Calculated properties

Task: estimate the HSE06 hybrid DFT result for LiLaO(OH)2 (P21/m).
Answer: ion-clamped dielectric constant 2.38, frequency of the lowest Γ-point optical mode 49 cm-1 and max. Gamma-point phonon frequency (incl. LO/TO splitting) 3913 cm-1

Q: What does r2SCAN meta-GGA give for monoclinic Li$_2$SO$_4$?
A: The ion-clamped dielectric constant is 2.22.

Q: What does r2SCAN meta-GGA give for Li$_2$SiF$_6$ (P-31m)?
A: The ion-clamped dielectric constant is 2.00, the min. optical phonon freq. is 166 cm-1, the max. Gamma-point phonon frequency (incl. LO/TO splitting) is 843 cm-1 and the Pekar factor 1/ε$_∞$ − 1/ε_0 is 0.354.

Q: What does r2SCAN meta-GGA give for AgC4N3 (Fdd2)?
A: The ion-clamped dielectric constant is 3.11, the frequency of the lowest Γ-point optical mode is 26 cm-1 and the max. Gamma-point phonon frequency (incl. LO/TO splitting) is 2303 cm-1.